DFT results

Q: What does r²SCAN give for hexagonal UCuSn (space group #186)?
A: The density is 10.28 g/cm³, the energy above the convex hull of competing phases is -16 meV/atom, the atomization energy per atom is 4.43 eV/atom and the DOS at the Fermi level is 0.25 per eV per atom.